Computed values

We ran r2SCAN+rVV10 on trigonal AsI2LiMg2 (P-3m1) and found that its bulk modulus is 35 GPa.